First-principles data

At the r²SCAN level, Fe2Sc2GeSiC in Cm shows a states at the Fermi level of 0.39 per eV per atom. At the r²SCAN level, the Y-Pd-Au compound Y2Pd3Au2 in C2/m shows a plasma frequency of 3.66 eV, a rms Fermi velocity of 5.36 ×10⁵ m/s, a resistivity times mean free path of 20.7 ×10⁻¹⁶ Ω m², a lowest plasma frequency of 3.24 eV, a highest plasma frequency of 4.07 eV and a resistivity times mean free path along best axis of 16.4 ×10⁻¹⁶ Ω m². At the r²SCAN level, the Sr-Ga-Al compound SrGa3Al4 in P4/mmm shows a quadrupole coupling size (Al) of 5.19 MHz and a highest NQR line (Al) of 1.52 MHz. According to r²SCAN+rVV10, CaCd2Br6 (calcium cadmium bromide) in C2/m has an energy above hull of 9 meV/atom, a cohesive energy of 2.99 eV/atom and a density of 4.59 g/cm³.